DFT results

Formula  System  Functional  Remark  Result
pristine Ru(0001)  surface Ru atom (bonded to 9 Ru, and to Mo of the adsorbate; level with the adsorbate-free surface's top heavy atom) beside the adsorbed product of the step MoCl5 → MoCl4* + Cl*, coverage 0.99 per nm²  r2SCAN ΔSCF on r2SCAN+rVV10 geometries  its lab check passed, but had no case like this; the product may have lower forms  Ru 3d5/2 XPS peak position on a Fermi-referenced binding-energy scale calibrated with one measured line 279.96 eV; binding energy offset of the ruthenium 3d5/2 photoemission peak from the substrate's own peak -0.03 eV; initial-state contribution to the Ru 3d5/2 core-level shift relative to the substrate peak -0.21 eV; Ru 3d5/2 XPS shift due to final-state effects, measured from the substrate's own peak 0.18 eV
bare RuAl(110)  surface Ru atom (bonded to 6 Al and 4 Ru, and to Cl of the adsorbate; 0.1 Å above the adsorbate-free surface's top heavy atom; one of 4 alike) beside intact adsorbed Si2Cl6, coverage 1.00 per nm²  r2SCAN ΔSCF on r2SCAN+rVV10 geometries  its lab check passed, but had no case like this; its calibration, in a metal, may not carry over; at best metastable, as a reacted form is lower  Ru 3d5/2 XPS peak position on a Fermi-referenced binding-energy scale calibrated with one measured line 278.69 eV